{"compound": "ordered Si0.5Ge0.5", "space_group": "P1, No. 1", "system": "neutral Ge vacancy (site 2 of 7), periodic cell with 28 atoms", "method": "DFT-LDA", "remark": "doubtful: a label or description may not fit the structure that was computed", "computed occupied-unoccupied gap [eV]": 0.000}
{"compound": "D024 TiPt3", "system": "Lu-for-Ti substitution (site 2 of 2), 1/8 substitution", "method": "DFT (r2SCAN)", "substitutional energy [eV]": -0.87}
{"compound": "CaAuSb (11-20)", "space_group": "P63mc, No. 186", "system": "d_slab = 7.0 Å", "method": "DFT (PBEsol)", "average nearest-neighbor distance [Å]": 2.854, "vertical distance between the film's topmost and bottommost nuclei [Å]": 5.163, "shortest nearest-neighbor distance [Å]": 2.748}
{"compound": "Ba4Ta2O9", "space_group": "P63/m", "system": "Ir substituting for Ta, 1 in 4", "method": "MACE-MPA-0 (machine-learned potential)", "substitutional energy [eV]": 8.31}
{"compound": "CaMnIrO4", "space_group": "P2/m, No. 10", "method": "AM05", "net magnetization [μB/atom]": 0.57}
{"compound": "MgZrCo (001)", "space_group": "Cmcm, No. 63", "system": "d_slab = 11.9 Å", "method": "rVV10", "work function [eV]": 3.90}
{"compound": "B2AsP", "space_group": "P-4m2", "system": "neutral As-on-B antisite, 32-atom cell, from the pure elements", "method": "DFT (r2SCAN)", "ΔE_f [eV]": 4.46}
{"compound": "Sc2Hf2N3 (001)", "space_group": "C2/m, No. 12", "system": "d_slab = 10.8 Å", "method": "DFT (PBEsol)", "surface energy σ [J/m2]": 1.82}
{"compound": "La2PtAl6Si4 (10-11)", "space_group": "R-3m, No. 166", "system": "d_slab = 3.6 Å", "method": "mBEEF", "remark": "doubtful", "DOS within ~0.2 eV of E_F [states/eV per atom]": 0.533}
{"compound": "CeNi2As2", "space_group": "P4/nmm, No. 129", "method": "DFT (PBEsol)", "DOS within ~0.2 eV of E_F [states/eV per atom]": 1.423}
{"compound": "PbAt2", "space_group": "R-3m, No. 166", "system": "atomically thin sheet, 2L", "method": "hybrid DFT (HSE06)", "m_e* [m0]": 0.19}
{"compound": "Cs2Rb2KNaAs2", "space_group": "P3m1, No. 156", "method": "hybrid DFT (HSE06)", "E_f [eV atom⁻¹]": -0.33}
{"compound": "PuCo2", "space_group": "Fd-3m, No. 227", "method": "DFT (PBEsol)", "remark": "doubtful", "DOS within ~0.4 eV of E_F [states/eV per atom]": 2.264, "degree of spin polarisation around E_F [%]": 72.19, "largest atomic spin magnetic moment [μ_B]": 4.479}
{"compound": "RhPdNiAl", "space_group": "F-43m", "system": "(110) surface, 4.2 Å film", "method": "TM", "DOS within ~0.2 eV of E_F [states/eV per atom]": 0.987, "degree of spin polarisation around E_F [%]": -62.27, "largest atomic spin magnetic moment [μ_B]": 0.701}
{"compound": "Ti3Mo2Cu", "space_group": "P4/mmm, No. 123", "system": "neutral Ti vacancy (next to 8 Mo and 6 Ti), 24-atom cell, μ_i = μ_i(pure element)", "method": "DFT (PBEsol)", "ΔE_f [eV]": 4.15}
{"compound": "TiTa6W", "space_group": "Pm-3", "system": "Zr substituting for W, 1 in 4", "method": "hybrid DFT (HSE06)", "substitutional energy [eV]": 0.58}
{"compound": "Ag2Cr2TiSe6", "space_group": "P-31m", "system": "(10-10) surface, 16.3 Å film", "method": "hybrid DFT (HSE06)", "net magnetization [μB/atom]": 0.55}
{"compound": "Y2Co2In", "space_group": "P4/mbm", "method": "PET-OMat-S (machine-learned potential)", "elastic tensor component C44 [GPa]": 48.00, "Poisson's ratio from the Hill-averaged bulk and shear moduli": 0.295, "longitudinal sound velocity v_l (polycrystalline) [km s⁻¹]": 4.285, "shear sound speed (polycrystalline) [km s⁻¹]": 2.312, "elastic Debye temperature θ_D [K]": 283.1}
{"compound": "Ga6NPAs4", "space_group": "Cm", "method": "hybrid DFT (HSE06)", "computed occupied-unoccupied gap [eV]": 0.106}
{"compound": "Ti4Ga2CN", "space_group": "P-3m1", "method": "rMS-RPBEl", "DOS within ~0.4 eV of E_F [states/eV per atom]": 0.387}
{"compound": "Mg3NiIn3Ge2 (10-10)", "space_group": "P-62m, No. 189", "system": "d_slab = 18.8 Å", "method": "OFR2", "DOS within ~0.2 eV of E_F [states/eV per atom]": 0.308}
{"compound": "HfNbTaTiC4", "space_group": "P-1, No. 2", "method": "DFT (PBEsol)", "volume per atom [Å³ per atom]": 11.0}
{"compound": "La2Fe2GeSi", "space_group": "P4mm, No. 99", "system": "Sn-for-Si substitution, 1/4 substitution", "method": "DFT (r2SCAN)", "lattice parameter a [Å]": 4.184, "unit-cell edge length c [Å]": 7.157, "mean dopant-site bond length (CN = 4) [Å]": 2.584, "lattice volume change on a per-atom basis [%]": 2.459}
{"compound": "BaRh2In (10-10)", "space_group": "P63/mmc, No. 194", "system": "d_slab = 4.0 Å", "method": "hybrid DFT (HSE06)", "work function [eV]": 2.57}